| Crystal | Space group | System | Theory | Result |
|---|---|---|---|---|
| Pb2ZrTiO6 | I4mm | - | HSE06 with spin-orbit coupling where it matters, over all directions | electron effective mass 0.37 m0 |
| Co3Pt5 | Cmmm | interstitial B | r²SCAN | Eb of one added B atom -0.18 eV; excess volume of the cell with one added B atom over the pristine cell 7.4 Å^3; change in total cell magnetisation on addition of one boron atom -1.04 μB |